Simulation summary

When CaAuIn$_4$ (Cmcm) is calculated with r2SCAN, the Ca 3d PDOS at E$_F$ (states/eV/Ca atom) is 0.24, the Au 5d PDOS at E$_F$ (states/eV/Au atom) is 0.052, the In 5s PDOS at E$_F$ (states/eV/In atom) is 0.074 and the In 5p PDOS at E$_F$ (states/eV/In atom) is 0.22.